DFT results

formula & space group & case & theory & formation energy E_f [eV] \\
\hline
HfRh2Zn & P4/mmm & neutral Zn-on-Rh antisite, 32-atom cell, from the pure elements & SevenNet-0 (machine-learned potential) & 1.2 \\
LiScC2O6 & R-3 & neutral C vacancy, 30-atom cell, from the pure elements & PBEsol & 7.4 \\